DFT results

Crystal	Symmetry	Theory	Mean atomic volume [Å³ per atom]
CaHgSiS4	Ama2	r²SCAN+rVV10	22.3
CdSc2S4	Fd-3m	r²SCAN+rVV10	22.1